DFT results

Formula	Symmetry	Theory	Remark	Highest Γ-point phonon frequency [cm-1]
Ni₂Cu₅	No. 166	PET-OMat-S (machine-learned potential)	without LO-TO splitting	279
Li₄AgCuSb₂	No. 160	PBE	without LO-TO splitting	365
As₄S₃Se₃	No. 8	MACE-MPA-0+D3(BJ) (machine-learned potential)	without LO-TO splitting	330
Ga₅Sb₄Bi	No. 160	PBE	without LO-TO splitting	210
Sn₂GeS₂Se₄	No. 8	PET-MAD-S 1.6+D3(BJ) (machine-learned potential)	without LO-TO splitting	322
Cu₆Zn	No. 12	PET-OMat-S (machine-learned potential)	without LO-TO splitting	223
PdAuSn₈	No. 21	PET-OMAD-S (machine-learned potential)	without LO-TO splitting	157
Pt₃Au₂Cu	No. 12	EAM (force field)	without LO-TO splitting	194
Fe₄Ni	No. 139	EAM (force field)	without LO-TO splitting	360
NiAl7	P-6m2	EAM (force field)	doubtful: it relaxed to a cell whose proportions differ from the given one's by over 8%; without LO-TO splitting	332
Li₃Cl₂I	No. 139	LDA	without LO-TO splitting	368
In₂AlAs₂Sb	No. 44	SevenNet-0 (machine-learned potential)	without LO-TO splitting	303
FePdNi₂	No. 139	EAM (force field)	without LO-TO splitting	270
NaCoF4	Cmmm	PBEsol	without LO-TO splitting	574
InGaSb₂	No. 156	PBEsol	without LO-TO splitting	207
Zn₄S₂SeTe	No. 8	Stillinger-Weber (force field)	without LO-TO splitting	439
MgZnSe2	R3m	PBE+D3	without LO-TO splitting	313
TiWGa₆	No. 12	PET-MAD-S 1.6 (machine-learned potential)	without LO-TO splitting	268
SnPtS₂Se₂	No. 6	SevenNet-l3i5+D3(BJ) (machine-learned potential)	without LO-TO splitting	285
MnFeCo	No. 107	PET-OMat-S (machine-learned potential)	without LO-TO splitting	287
Ru2CoNi	Pmmm	PBEsol	without LO-TO splitting	248
PbCdSeTe	No. 160	SevenNet-0 (machine-learned potential)	without LO-TO splitting	131
InGa₂Al₂As₅	No. 8	PET-MAD-S 1.6 (machine-learned potential)	without LO-TO splitting	359
BiSbSeTe₂	No. 160	PET-MAD-S 1.6+D3(BJ) (machine-learned potential)	without LO-TO splitting	176
TiTa₂Nb₂N₅	No. 12	MACE-MPA-0 (machine-learned potential)	without LO-TO splitting	559
Li₄CdP₂	No. 166	BLYP	without LO-TO splitting	405
D019 Mg₃Sn	-	MACE-MPA-0 (machine-learned potential)	without LO-TO splitting	215
WMoSi₄	No. 12	SevenNet-0 (machine-learned potential)	without LO-TO splitting	343
Mn₂IrCoGe₂	No. 187	PBEsol	without LO-TO splitting	284
Ru₂ZnSi	No. 123	PBEsol	without LO-TO splitting	333
PtNiGeSi	Pmn21	PET-OMat-S (machine-learned potential)	without LO-TO splitting	430
RbLaCl4	R-3m	PET-OMAD-S (machine-learned potential)	without LO-TO splitting	215